Calculated properties

Y6C3Br4Cl2 (P-1) by DFT-LDA (remark: doubtful: it includes the strain energy of another functional's geometry) => ΔH_f -1.70 eV/atom
CrRh4(110) slab (I4/m), 4.2 Å film by PBEsol+SOC => density of states N(E) averaged over approximately E_F ± 0.2 eV 1.880 states/eV per atom, max. atomic spin moment m_s 2.092 μB, maximum absolute local orbital moment 0.038 μB
Pt2Se3Te (Pm), sheet, 1 layer by r2SCAN+D3(BJ) (remark: doubtful) => electron affinity (EA) 4.10 eV
HfZrNb2Sn2 (I4mm), Ga-for-Sn substitution (next to 4 Hf, 4 Nb and 1 Zr), 1 in 10 by HISS => density of states N(E) averaged over approximately E_F ± 0.4 eV 0.433 states/eV per atom
K2PdS2 (Cmc21) by PET-MAD-S 1.6 (machine-learned potential) => ΔH_f -1.09 eV/atom
SrMg2WN4 (Pmn2_1), neutral vacancy on the Mg sublattice, 32-atom cell by r2SCAN0 => calculated largest E_g near the Fermi energy 2.768 eV, calculated gap between the highest occupied and lowest unoccupied levels 1.463 eV, total magnetic moment per cell 2 μB, max. atomic spin moment m_s 0.543 μB
SrLaO4 (Cm) by r2SCAN meta-GGA => calculated band gap 0.00 eV
Mg3Y3PtSi2 (P31m), Zn-for-Si substitution, 1 in 12 by r2SCAN meta-GGA => a 7.237 Å, lattice constant c 4.250 Å, average of the 9 shortest interatomic distances from the doping site 2.986 Å, ΔV/V (per-atom volumes) 0.220 %
MgZn7O8 (I-42m), neutral Zn vacancy (site 2 of 3), 32-atom cell, from the pure elements by r2SCAN+D3(BJ)-ATM => formation energy E_f 6.13 eV
chalcopyrite copper thiogallate, Na-for-Ga substitution, 1 in 8 by r2SCAN meta-GGA (remark: doubtful: the moment doesn't fit the electron count, so bands are partly filled on this k-mesh) => total magnetic moment per cell 0.594 μB, max. atomic spin moment m_s 0.058 μB
BaPt2In (R-3m), (11-20) surface, 6.9 Å film by AM05 => density of states N(E) averaged over approximately E_F ± 0.2 eV 0.363 states/eV per atom
CaB2O4 (P1), neutral B vacancy (3-fold site), 28-atom cell by PBEsol+D3 => total magnetic moment per cell 1 μB, max. atomic spin moment m_s 0.760 μB
thortveitite-type In2Ge2O7 (C2/m), Be substituting for In, 1 in 6 by r2SCAN+rVV10 => total magnetic moment per cell 1 μB, max. atomic spin moment m_s 0.151 μB
BaMgCu2(10-10) slab (P6_3/mmc), 7.8 Å film by HSE06 hybrid DFT => E_vac − E_F 2.86 eV
InAlPAs(100) slab (Pmn2_1), 6.1 Å film by HSE06@PBE => electron affinity (EA) 4.51 eV
Ni5Ge(010) slab (Cmmm), 15.5 Å film by PET-OMat-S (machine-learned potential) => surface energy per unit area 2.41 J m⁻²
Ca2Zn3Ge (Pmc2_1) by PET-OMat-S (machine-learned potential) (remark: without LO-TO splitting) => top zone-centre optical mode 203 cm-1
InGa6As7 (R3), neutral Cu interstitial defect, 28-atom cell, from the pure elements by DFT-LDA (remark: doubtful: it includes the strain energy of another functional's geometry) => formation energy E_f 1.71 eV
SnGe3Si6 (R3m) by HSE06 hybrid DFT => calculated largest E_g near the Fermi energy 0.559 eV, calculated gap between the highest occupied and lowest unoccupied levels 0.559 eV
MnAu2Al (P4/mmm) by r2SCAN meta-GGA (remark: not the ground state) => density of states N(E) averaged over approximately E_F ± 0.4 eV 0.380 states/eV per atom, spin polarization P close to the Fermi level -24.70 %, max. atomic spin moment m_s 4.244 μB
Zn4SeTe3 (P3m1), neutral Te-on-Se antisite, 32-atom cell by HSE06 hybrid DFT => calculated largest E_g near the Fermi energy 1.776 eV, calculated gap between the highest occupied and lowest unoccupied levels 1.776 eV
RaCoO6At (P312), (11-20) surface, 10.4 Å film by SCAN+rVV10 => IP 5.74 eV
Cu11Sb3 (Pm), neutral Sb on the Cu site (site 1 of 11), 28-atom cell by HISS => density of states N(E) averaged over approximately E_F ± 0.4 eV 0.168 states/eV per atom
MgCdS2(100) slab (Pna2_1), 3.5 Å film by SCAN => IP 6.37 eV
SrPd4Si4(101) slab (I4/m), 8.0 Å film by HISS => density of states N(E) averaged over approximately E_F ± 0.2 eV 0.243 states/eV per atom
MgCu2SiS2Se2 (Fmm2) by PBEsol+D3(BJ) => electron effective mass m* 0.20 m0
W4Mo2C3(010) slab (Cm), 13.5 Å film by r2SCAN meta-GGA => surface energy per unit area 3.21 J m⁻²
Al3As2Sb (Pmn2_1) by rVV10 (remark: doubtful: it includes the strain energy of another functional's geometry) => ΔH_f -0.35 eV/atom
Cu2AgTaSSe3 (Cm) by r2SCAN meta-GGA => polycrystalline shear wave velocity 1.774 km/s, θ_D^el 202.4 K
Mg2Rh2Al (P4/mbm), (100) surface, 9.4 Å film by r2SCAN meta-GGA => surface energy per unit area 1.93 J m⁻²
Sr2MgAu4Ge3 (C222), Sn-for-Ge substitution (4-fold site), 1 in 9 by DFT (PBEsol) => substitution energy -0.31 eV
EuGa4(100) slab (I4/mmm), 8.6 Å film by HSE06 hybrid DFT => magnetization M 1.42 μB per atom